Computed values

| crystal | symmetry | case | theory | remark | result |
|---|---|---|---|---|---|
| monoclinic ZrO2 | P21/c | Sc on Zr's site, charge +1, spin 1, about C1 symmetry, nucleus: O with 3 Zr at 2.04 to 2.23 Å, 2.65 Å from the atom with the most spin | PBEsol on HSE06 geometries | a lower, rearranged state exists | ¹⁷O isotropic hyperfine coupling constant -5.11 MHz; ¹⁷O dipolar hyperfine coupling T (A∥ = a_iso + 2T) -6.83 MHz; eQV_zz/h at the ¹⁷O nucleus -1.61 MHz; N↑ − N↓ in the atom's Voronoi cell 0.107 electrons |
| amorphous In-Ga-Zn oxide (In:Ga:Zn = 2:3:1) | - | Ga atom (bonded to 4 O; to 5 O without the defect; 3.53 Å from the defect) at interstitial H (charge -1; as a hydroxyl; nearest metals In at 2.6 Å, Ga at 2.8 Å, In at 2.9 Å, Ga at 3.0 Å and In at 3.1 Å) | r²SCAN | not checked against measurements; a learned potential made the glass; metals trap two of the electrons, and in HSE06 such forms are almost never as stable as charge +1; includes a lasting rearrangement of the glass; without the cell's charged background, about 0.2 eV higher per unit of positive charge; with the core hole its sign may differ | initial-state Ga 1s core-level shift (CLS) from the mean Ga binding energy in the defect-free film 0.28 eV; Ga 1s binding energy shift in the initial-state approximation, relative to the same atom without the defect 0.16 eV |
| gaseous SiMe(NEt2) | - | name: (diethylamido)(methyl)silicon | G0W0@ωB97X-D3(BJ)//ωB97X-D3(BJ) | not checked against measurements | binding energy of occupied level 14 counted down from the HOMO, degenerate levels counted once 21.0 eV; binding energy of occupied level 15 counted down from the HOMO, degenerate levels counted once 22.1 eV; binding energy of occupied level 16 counted down from the HOMO, degenerate levels counted once 23.2 eV; binding energy of occupied level 17 counted down from the HOMO, degenerate levels counted once 24.5 eV; binding energy of occupied level 18 counted down from the HOMO, degenerate levels counted once 27.8 eV |
| a-GaZnO (Ga:Zn = 1:1) | - | Ga atom (with a share of the trapped electrons; neighbours O at 1.85, 1.87 and 1.89 Å; nearest metal Ga at 2.46 Å; 1.64 Å from the defect) at an O vacancy with one H 2.2 Å away (charge -1; as H on metal; the missing O was bonded to 2 Ga and 2 Zn; the metals nearest to the vacant site are Ga at 1.4 Å, Ga at 1.6 Å, Zn at 2.1 Å, Zn at 2.6 Å and Zn at 2.7 Å) | LAK on r2SCAN geometries | such values missed their lab check; a learned potential made the glass; metals trap two of the electrons; the sign means little, as η is near 1 | ⁷¹Ga C_Q 20.6 MHz; η_Q 0.96 |